First-principles data

With DFT-r2SCAN, we obtain for Mn3Pd5Sn2 (R-3m) a maximum local magnetic moment of 4.20 Bohr magnetons, a spontaneous magnetization of 0.00 T, an absolute value of the spin polarization at E_F of 0.00 % and an E(lowest non-FM order) − E(FM) of -28 meV per magnetic atom.
With DFT-r2SCAN, we obtain for CaCu3MnRu3O12 (R-3) a maximum local magnetic moment of 2.39 Bohr magnetons, a spontaneous magnetization of 0.35 T, an absolute value of the spin polarization at E_F of 100 % and an E(lowest non-FM order) − E(FM) of 24 meV per magnetic atom.
Calculations on Y8Sc23TcO48 (P2) with DFT-r2SCAN (remark: the magnetic order is undecided) yield a maximum local magnetic moment of 1.23 Bohr magnetons, a spontaneous magnetization of 0.02 T and an E(lowest non-FM order) − E(FM) of 0.0 meV per magnetic atom.
Calculations on cubic VTi3N4 (Pm-3m) with DFT-r2SCAN yield a maximum local magnetic moment of 1.53 Bohr magnetons, a spontaneous magnetization of 0.00 T, an absolute value of the spin polarization at E_F of 0.00 % and an E(lowest non-FM order) − E(FM) of -223 meV per magnetic atom.
Calculations on A15 Nb3Ge (Pm-3n) with DFT-r2SCAN (remark: the magnetic order is undecided) yield a maximum local magnetic moment of 0.09 Bohr magnetons, a spontaneous magnetization of 0.09 T, an absolute value of the spin polarization at E_F of 9 % and an E(lowest non-FM order) − E(FM) of 1 meV per magnetic atom.
With DFT-r2SCAN, we obtain for monoclinic RuGaO4 (P21/c) a maximum local magnetic moment of 1.40 Bohr magnetons, a spontaneous magnetization of 0.00 T and an E(lowest non-FM order) − E(FM) of -153 meV per magnetic atom.
Calculations on Ru2Be2Ga (I4/mmm) with DFT-r2SCAN (remark: the magnetic order is undecided) yield a maximum local magnetic moment of 0.26 Bohr magnetons, a spontaneous magnetization of 0.00 T, an absolute value of the spin polarization at E_F of 0.00 % and an E(lowest non-FM order) − E(FM) of -2 meV per magnetic atom.
With DFT-r2SCAN, we obtain for L10 MnGa (P4/mmm) a maximum local magnetic moment of 3.45 Bohr magnetons, a spontaneous magnetization of 0.00 T, an absolute value of the spin polarization at E_F of 0.00 % and an E(lowest non-FM order) − E(FM) of -77 meV per magnetic atom. Experiment gives MnGa (L1_0, P4/mmm) a saturation magnetisation of 0.78 T.